First-principles data

At the r2SCAN level, Hg substituting for Cd in MgCdZnS3 (C2) (1 in 5) shows a lattice constant a of 5.621 Å, a lattice constant b of 17.04 Å, a lattice constant c of 3.974 Å, a mean distance from the doped site to its 4 nearest neighbours of 2.556 Å and a change in volume per atom of 0.173 %. According to r2SCAN, Nb substituting for Zr in Hf2ZrC3 (P-3m1) (25% Nb) has a lattice constant a of 3.283 Å, a lattice constant c of 16.09 Å, a mean distance from the doped site to its 6 nearest neighbours of 2.277 Å and a change in volume per atom of -1.309 %.